Formula & Symmetry & System & Method & Formation energy [eV] \\
\hline
Ba3AuO4 & Pmma & neutral O monovacancy (V_{O}), O-rich conditions & r²SCAN+rVV10 & 2.28 \\
Dy2ScAlO6 & P2_1/c & neutral O monovacancy (V_{O}), O-rich conditions & r²SCAN & 7.12 \\
Li3B3Te2O12 & Ia-3d & neutral O vacancy, O-rich & r²SCAN & 2.18 \\
Hg2Ta2O7 & Fd-3m & neutral O vacancy, O-rich & r²SCAN & 1.94 \\
CrZr31O15N33 & P1 & neutral N monovacancy (V_{N}), N-rich conditions & r²SCAN & 0.66 \\
Nd24C2O35 & P-1 & neutral Nd monovacancy (V_{Nd}), Nd-rich conditions & r²SCAN & 7.91 \\
B6O & R-3m & neutral B vacancy, B-rich & r²SCAN & 5.06 \\
Pb6La2HfSn2Te13 & P-1 & neutral Pb monovacancy (V_{Pb}), Pb-rich conditions & r²SCAN+rVV10 & 1.63 \\
La7Cu6RhO21 & P-1 & neutral Cu vacancy, Cu-rich & r²SCAN & 2.79 \\
TaPtGa & F-43m & neutral Pt vacancy, Pt-rich & r²SCAN & 4.74 \\
HgCd3TeSe3 & R3m & neutral Cd vacancy, Cd-rich & r²SCAN+rVV10 & 2.79 \\
Bi2SiO5 & Cmc2_1 & neutral O monovacancy (V_{O}), O-rich conditions & r²SCAN & 3.83 \\
CaMg15Ge16AsN31 & P1 & neutral Ge monovacancy (V_{Ge}), Ge-rich conditions & r²SCAN & 0.11 \\
calcite-type InBO3 & - & neutral O monovacancy (V_{O}), O-rich conditions & r²SCANh & 6.01 \\
AgInSn2Se2S4 & I4_1/amd & neutral Ag monovacancy (V_{Ag}), Ag-rich conditions & r²SCAN & 1.18 \\
Mg2Pt6B & Fm-3m & neutral Mg monovacancy (V_{Mg}), Mg-rich conditions & r²SCAN & 3.71 \\
CsCdP & Cmcm & neutral Cd monovacancy (V_{Cd}), Cd-rich conditions & r²SCAN & 1.25 \\
InCr2Ti3N4 & P63/mmc & neutral In vacancy, In-rich & r²SCAN & 1.28 \\
Pd3Se & Cmcm & neutral Se vacancy, Se-rich & r²SCAN & 2.78 \\
Pb2Sc4HfO12 & P1 & neutral O monovacancy (V_{O}), O-rich conditions & r²SCAN & 2.12 \\
Ca4SnSe5 & I4/m & neutral Se vacancy, Se-rich & r²SCAN+rVV10 & 3.95 \\
Si41C39 & Cm & neutral Si vacancy, Si-rich & r²SCAN & 1.09 \\
Mg2MnFe2H10 & P1 & neutral Mn monovacancy (V_{Mn}), Mn-rich conditions & r²SCAN & 1.49 \\
La8Sc3Al4HfO24 & P4/m & neutral O monovacancy (V_{O}), O-rich conditions & r²SCAN & 6.60 \\